ScMnRh2 (space group Fm-3m), (110) surface, 8.7 Å film / HSE06 hybrid DFT / calculated energy band gap: 0.00 eV
monoclinic ordered W0.2Mo0.8S2 (space group Cm, monoclinic) / BEEF-vdW / calculated energy band gap: 0.97 eV [measured: W0.2Mo0.8S2 (alloy): optical gap = 1.82 eV (A exciton emission peak, exfoliated monolayer, photoluminescence)]
CrNbCN (space group R3m) / HSE06 hybrid DFT / calculated energy band gap: 0.00 eV
rhombohedral ordered Ta0.25Nb0.75S2 (space group R-3m, rhombohedral) / HSE06+D3(BJ) / calculated energy band gap: 0.00 eV